DFT results

## SiH₃SiHSiH₃* → SiH₃SiH* + SiH₃* reaction on silicon-terminated IrSi(011) (axes b < a < c)
r2SCAN+rVV10//rev-vdW-DF2 results
remark: not checked against measurements; an adsorbate has partly split
ΔE of reaction with adsorbates at infinite separation: -0.82 eV

## bare silicon (001) wafer surface, 2×1 reconstructed, reaction PH3(g) → PH2* + H* (dissociative adsorption) at facing atoms of two dimer rows (bare Si and bare Si), 2.36 nm² cell
RPBE//r2SCAN+rVV10 results
remark: not checked against measurements; a state with two lone dangling bonds may have a lower, spin-polarized form
reaction energy relative to the separated reactants: -1.36 eV

## amorphous HfO₂ surface with an OH density of 6.7 nm⁻², reaction O-H* + Hf(NMe2)4 → O-Hf(NMe2)3* + HNMe2 (Hf(NMe2)4 = tetrakis(dimethylamido)hafnium) at a full inhibitor layer of butylamine (bound by BuNH2 + OH* → C4H10N* + H2O; 4.2 per nm²), less one molecule per cell,, 1.19 nm² cell
optB88-vdW//r2SCAN+rVV10 results
remark: not checked against measurements; one patch of a glass that a learned potential made; the separated products may be too high
ΔE_rxn (separated reactants → separated products): -1.03 eV

## surface reaction CH₃CCHC_ads → CH₂CCHC_ads + H_ads on single-crystal Rh(111)
r2SCAN+rVV10//rev-vdW-DF2 results
remark: not checked against measurements; the slab's lower magnetic state isn't used
ΔE of reaction with adsorbates at infinite separation: -0.29 eV

## amorphous SiO₂ with a methylated surface, used as a model of SiOCH, having 2.8 Si-CH₃ and 1.4 OH per square nanometer, reaction [C7H5O2]* + Ru(tmm)(CO)3 → [C7H5O2]Ru(tmm)(CO)2* + CO (Ru(tmm)(CO)3 = tricarbonyl(trimethylenemethane)ruthenium) at a full inhibitor layer of benzoic acid (bound by PhCOOH + OH* → C7H5O2* + H2O; 0.7 per nm²), 1.45 nm² cell
optB88-vdW//r2SCAN+rVV10 results
remark: not checked against measurements; one patch of a glass that a learned potential made; the slab may have a lower form
adsorbed-product state energy with respect to the isolated reactants: 0.79 eV
ΔE_rxn (separated reactants → separated products): 0.80 eV

## reaction Rh(acac)3* → Rh(CH3C(O)CHC(CH2)O)(acac)2* + H* on Si-terminated MnP-type RhSi(011) (axes b < a < c), acac: acetylacetonate
r2SCAN+rVV10//rev-vdW-DF2 results
remark: this method puts whole depositions too far uphill
ΔE of reaction with adsorbates at infinite separation: -2.13 eV

## reaction RuCp2* + O* → Ru(Cp)* + cyclo[CH(O)CHCHCHCH]* on Ru(0001)
RPBE//rev-vdW-DF2 results
remark: this method puts whole depositions too far uphill
ΔE of reaction with adsorbates at infinite separation: -0.46 eV

## the reaction Ti(N(CH3)2)2* → Ti(N(CH3)2)* + N(CH3)2* on Si/Ti-terminated C54-TiSi2(131) (axes a < b < c)
optB88-vdW//rev-vdW-DF2 results
remark: this method puts whole depositions too far uphill
ΔE of reaction with adsorbates at infinite separation: 1.09 eV

## 4H-polytype SiC(112̄0) otherwise covered by H, reaction BH2* → BH* + H* (decomposition of an adsorbed fragment; the group's H moves to a surface C atom that is bonded to its site) at two bonded surface atoms (Si-BH2 and bare C), 1.07 nm² cell
ωB97M-V//r2SCAN+rVV10 results
remark: not checked against measurements; other bonds change too; the initial surface has a lower form; the surface rearranged as it relaxed
reaction energy: -0.03 eV

## reaction cyclo[CH2CH2CHCHCH]* → CpH* + H* on Si-terminated hexagonal MoSi2(10-11)
optB88-vdW//rev-vdW-DF2 results
remark: not checked against measurements
ΔE of reaction with adsorbates at infinite separation: -0.05 eV

## the reaction CH2CH* → C2H2* + H* on Mo(111)
rev-vdW-DF2 results
remark: not checked against measurements
ΔE of reaction with adsorbates at infinite separation: -0.82 eV

## β-Si₃N₄(0001) with 6.0 × 10¹⁴ cm⁻² OH and 6.0 × 10¹⁴ cm⁻² NH, reaction O-H* + HfI4 → O-HfI3* + HI, 1.50 nm² cell
ωB97M-V//r2SCAN+rVV10 results
remark: not checked against measurements; the slab has a lower form
adsorbed-product state energy with respect to the isolated reactants: -0.99 eV
ΔE_rxn (separated reactants → separated products): -0.54 eV
desorption energy of the gaseous by-product: 0.45 eV